DFT results

Q: What does DFT-HSE06 give for the (100) tetragonal Ta4FeCo surface (space group I422, tetragonal) (6.0 Å film) (remark: doubtful: the k-mesh, or the interpolation on it, may be too coarse)?
A: The N(E) within ~0.2 eV of EF is 0.699 states/eV per atom.

Task: estimate the DFT-PBEsol result for WPt2Ge3 (space group Pmc21).
Answer: theoretical bandgap 0.0 eV